First-principles data

With r2SCAN meta-GGA, we obtain for YNi2In (R-3m) a density of states within about 0.2 eV of the Fermi energy of 0.595 states/eV per atom, a mean Fermi speed of 5.120 10⁵ m/s, a direction-averaged Drude plasma frequency of 5.469 eV, a bare in-plane plasma frequency ωp,ab of 6.062 eV, an intraband plasma frequency ωp (E ∥ c) of 4.028 eV and a mean ρ0 × λ over crystal directions of 10.02 10⁻¹⁶ Ω m². With LAK, we obtain for La2Y2Ge2O (I4/mmm, no. 139) (constrained to the La2Y2Sn2O lattice) (remark: doubtful: the average over energy may be far from the value at the Fermi level itself, and can even change the other way) a density of states within about 0.2 eV of the Fermi energy of 1.029 states/eV per atom. Calculations on La2PdCuGe2 (P-6m2, no. 187) (3 GPa) with optPBE-vdW yield a density of states within about 0.2 eV of the Fermi energy of 0.699 states/eV per atom. Calculations on Cr6AlGe (Pm-3, no. 200) with r²SCAN+SOC yield a density of states within about 0.2 eV of the Fermi energy of 0.725 states/eV per atom. With DFT-LDA, we obtain for CaLaAuGa (F-43m, no. 216) a density of states within about 0.2 eV of the Fermi energy of 0.649 states/eV per atom and a mean Fermi speed of 4.644 10⁵ m/s. Calculations on Ti2RuCu (P4/mmm, no. 123) with LDA (VWN)+SOC yield a density of states within about 0.2 eV of the Fermi energy of 0.959 states/eV per atom and a mean Fermi speed of 3.002 10⁵ m/s. With MS-B86bl, we obtain for SrCaAuGa (R3m, no. 160) a density of states within about 0.2 eV of the Fermi energy of 0.694 states/eV per atom and a mean Fermi speed of 4.433 10⁵ m/s. With HSE06 hybrid DFT, we obtain for ordered YSb0.2P0.8 (Immm, no. 71) a density of states within about 0.2 eV of the Fermi energy of 0.076 states/eV per atom. With r2SCAN meta-GGA, we obtain for MoVN (P3m1, no. 156) a density of states within about 0.2 eV of the Fermi energy of 0.697 states/eV per atom, a mean Fermi speed of 4.750 10⁵ m/s, a direction-averaged Drude plasma frequency of 6.284 eV, a bare in-plane plasma frequency ωp,ab of 5.972 eV, an intraband plasma frequency ωp (E ∥ c) of 6.864 eV and a mean ρ0 × λ over crystal directions of 6.544 10⁻¹⁶ Ω m². With TASK, we obtain for CsNaMoCl6 (P312) (remark: doubtful: the run may have ended in a false, metastable or unconverged electronic or spin state) a density of states within about 0.2 eV of the Fermi energy of 0.850 states/eV per atom, a near-EF spin polarization of 100 % and a largest single-site spin moment (m_max) of 1.918 μ_B. Calculations on Sr2Li2CoO2S2 (I4/mmm, no. 139) (+1.5% [001] uniaxial strain, lateral dimensions fixed) with r2SCAN meta-GGA yield a density of states within about 0.2 eV of the Fermi energy of 0.223 states/eV per atom, a near-EF spin polarization of -75.89 %, a largest single-site spin moment (m_max) of 2.203 μ_B, an E(ε) − E(0) of 0.803 meV per atom and a uniaxial stress (+ tensile, − compressive) of 1.348 GPa. With r2SCAN meta-GGA, we obtain for HfPd (Cmcm, no. 63) a density of states within about 0.2 eV of the Fermi energy of 0.578 states/eV per atom, a mean Fermi speed of 3.425 10⁵ m/s, a direction-averaged Drude plasma frequency of 3.586 eV and a mean ρ0 × λ over crystal directions of 16.96 10⁻¹⁶ Ω m². Calculations on Y2MoAl3 (R-3m, no. 166) (constrained to the Sc2MoAl3 lattice) with DFT (PBEsol) yield a density of states within about 0.2 eV of the Fermi energy of 0.689 states/eV per atom, a direction-averaged Drude plasma frequency of 3.453 eV, a bare in-plane plasma frequency ωp,ab of 3.419 eV, an intraband plasma frequency ωp (E ∥ c) of 3.519 eV, a mean ρ0 × λ over crystal directions of 15.35 10⁻¹⁶ Ω m² and a resistivity–mean free path product in the basal plane of 15.72 10⁻¹⁶ Ω m². With DFT (PBEsol), we obtain for bismuth oxytelluride (I4/mmm, no. 139) (+0.8% (001) biaxial strain) a density of states within about 0.2 eV of the Fermi energy of 0.057 states/eV per atom, an E(ε) − E(0) of 1.345 meV per atom and an average of the two in-plane principal stresses (tension taken as positive) of 1.355 GPa. Calculations on BaGa2Si2 (P-3m1, no. 164) with DFT-LDA yield a density of states within about 0.2 eV of the Fermi energy of 0.270 states/eV per atom. With vdW-DF-C09, we obtain for Sc2ZrPd3 (P4/mmm, no. 123) a density of states within about 0.2 eV of the Fermi energy of 0.874 states/eV per atom.